First-principles data

crystal; symmetry; system; method; remark; electron affinity [eV]; experimental value
MgSb2O6; P42/mnm; (100) surface, ending in 3 O over MgSb2, from the bulk band edges; DFT-HSE06; -; 6.32; -
Au1 Bi1 K2; Cmcm, No. 63; (110) surface, K-terminated, with Bi beneath, from the bulk band edges; r2SCAN+rVV10; -; 1.67; -
ZnSiAsP; Cc; (20-1) surface, ending in ZnP over SiAs, from the bulk band edges; DFT-HSE06; -; 3.74; -
Cu1 In1 S1 Se1; Cc, No. 9; (110) surface, Cu-terminated, with S beneath, from the bulk band edges; DFT-HSE06; -; 4.89; -
CaZnSbF; P4/nmm; (102) surface, ending in ZnF over Sb, from the bulk band edges; DFT-HSE06; -; 2.96; -
LiTaO3; Pnma; (011) surface, ending in O over half a plane of Li and TaO, from the bulk band edges; DFT-r2SCAN; -; 4.73; -
Ga4As3P; P-43m; (110) surface, ending in Ga2As2 over Ga2AsP, from the bulk band edges; DFT-r2SCAN; -; 3.92; -
As2 Ge1 O7; P-1, No. 2; (110) surface, terminated by half a plane of O, with As beneath, from the bulk band edges; DFT-r2SCAN; -; 6.36; -
BaFe2(P2O7)2; P-1; (001) surface, ending in half a plane of Ba over O, from the bulk band edges; r2SCAN+U; -; 4.99; -
Cu1 O14 S2 Te2 Y2; P-1, No. 2; (010) surface, O-terminated, with O and Te beneath, from the bulk band edges; DFT-HSE06; -; 3.98; -
shandite Co3InSnS2; -; (0001) surface, terminated by half a plane of In, with S beneath, from the bulk band edges; DFT-r2SCAN; -; 4.45; -
KC6O3NH2Cl2; P-1, No. 2; (010) surface, O-terminated, with H beneath, from the bulk band edges; DFT-HSE06; -; 3.64; -
Cd1 Cu2 Se1 Sn1 Te3; Cm, No. 8; (001) surface, terminated by half a plane of Cu, with 2 Te beneath, from the bulk band edges; r2SCAN+rVV10; -; 4.45; -
Sr2Co(BO3)2; C2/m; (20-1) surface, ending in O over B, from the bulk band edges; r2SCAN+U; -; 3.00; -
Cu1 Ga1 S1 Se1; I2_12_12_1, No. 24; (110) surface, CuGaS2-terminated, with CuGaSe2 beneath, from the bulk band edges; DFT-HSE06; -; 4.10; -
Co1 Na3 O3; P-1, No. 2; (001) surface, Na-terminated, with O beneath, from the bulk band edges; r2SCAN+U; -; 1.42; -
Ga4 Hg1 Sb4 Te1; R3m, No. 160; (0001) surface, terminated by half a plane of Hg, with Sb beneath, from the bulk band edges; DFT-HSE06; -; 3.94; -
half-Heusler NbRuSb; -; (111) surface, Nb-terminated, with Ru beneath, from the bulk band edges; DFT-HSE06; -; 2.95; -
Ag1 Cu1 In2 Te4; I-4, No. 82; (110) surface, Te-terminated, with AgIn beneath, from the bulk band edges; DFT-HSE06; -; 4.32; -
La3ONSe2; C2/m; (20-1) surface, ending in O over La, from the bulk band edges; DFT-r2SCAN; -; 2.36; -
K2 P2 S7 Sm1; C2, No. 5; (20-1) surface, S-terminated, with SmS3 beneath, from the bulk band edges; r2SCAN+rVV10; 4f levels left out; 3.12; -
In2Te5(II); C2/c, No. 15; (001) surface, Te-terminated, with Te and In beneath, from the bulk band edges; DFT-HSE06; -; 3.92; -
monoclinic PdSe2; -; (001) surface, Se-terminated, with Pd beneath, from the bulk band edges; DFT-r2SCAN; -; 5.19; PdSe2 (Pbca): electron affinity 4.35 eV (nanostructure, 10.5 nm thick nanosheet)
Cu2 S2 Se2 Si1 Zn1; Fmm2, No. 42; (111) surface, terminated by half a plane of Zn, with Se beneath, from the bulk band edges; DFT-HSE06; -; 3.23; -
CoF2; Fm-3m; (331) surface, ending in F over Co, from the bulk band edges; DFT-HSE06; -; 2.02; -
La3 N11 Si6; P4bm, No. 100; (110) surface, terminated by half a plane of La, with 2 N beneath, from the bulk band edges; DFT-r2SCAN; -; 0.02; -
Ag2 F8 Pd1 Sn1; P-1, No. 2; (010) surface, Ag-terminated, with F beneath, from the bulk band edges; DFT-HSE06; -; 4.64; -
Na2CrO4·4H2O; P2_1/c, No. 14; (001) surface, terminated by half a plane of Na, with H, O, O, H, NaOH, O2H2, OH, H, H, 2 O, Cr, Cr, 2 O, H, H, OH, O2H2, NaOH, H, O, O, H, 2 Na and H beneath, from the bulk band edges; DFT-r2SCAN; -; 3.06; -
ordered AgIn0.5Al0.5Te2; I-4, No. 82; (101) surface, Te-terminated, with Al, Te and In beneath, from the bulk band edges; r2SCAN+rVV10; -; 4.30; -
melilite-type Ca2BeSi2O7; -; (110) surface, Ca-terminated, with 2 O beneath, from the bulk band edges; DFT-r2SCAN; -; 0.28; -
Ag1 La3 S7 Sn1; P6_3, No. 173; (10-10) surface, S-terminated, with S and La beneath, from the bulk band edges; DFT-HSE06; -; 3.36; -
Mg2V2O7; P-1; (001) surface, ending in O over O, Mg and V, from the bulk band edges; DFT-HSE06; -; 3.96; -